Calculated properties

## gaseous GeHBr, name: bromogermylene
binary-encounter-Bethe (BEB) theory on G0W0 levels//ωB97X-D3(BJ) results
remark: not checked against measurements
electron kinetic energy at the ionisation cross-section peak (E_peak): 55 eV

## gaseous AlOF2, name: difluorooxoaluminium
binary-encounter-Bethe (BEB) theory on G0W0 levels//ωB97X-D3(BJ) results
remark: not checked against measurements
electron kinetic energy at the ionisation cross-section peak (E_peak): 104 eV

## gaseous GeS2, name: germanium disulfide
binary-encounter-Bethe (BEB) theory on G0W0 levels//ωB97X-D3(BJ) results
remark: not checked against measurements
electron kinetic energy at the ionisation cross-section peak (E_peak): 57 eV

## gaseous MgCp(NHtBu), name: (tert-butylamido)(cyclopentadienyl)magnesium
binary-encounter-Bethe (BEB) theory on Hartree-Fock orbitals with an ωB97M-V threshold results
remark: not checked against measurements
electron kinetic energy at the ionisation cross-section peak (E_peak): 72 eV

## gaseous InMe(CF3), name: methyl(trifluoromethyl)indium
binary-encounter-Bethe (BEB) theory on G0W0 levels//ωB97X-D3(BJ) results
remark: not checked against measurements
electron kinetic energy at the ionisation cross-section peak (E_peak): 94 eV

## gaseous S(NEt2)2, name: bis(diethylamido)sulfur
binary-encounter-Bethe (BEB) theory on G0W0 levels//ωB97X-D3(BJ) results
remark: not checked against measurements
electron kinetic energy at the ionisation cross-section peak (E_peak): 72 eV

## gaseous TeEtF, name: ethylfluorotellurium
binary-encounter-Bethe (BEB) theory on G0W0 levels//ωB97X-D3(BJ) results
remark: not checked against measurements
electron kinetic energy at the ionisation cross-section peak (E_peak): 71 eV

## gaseous Zn(SiH3), name: (silyl)zinc
binary-encounter-Bethe (BEB) theory on G0W0 levels//ωB97X-D3(BJ) results
remark: not checked against measurements
electron kinetic energy at the ionisation cross-section peak (E_peak): 59 eV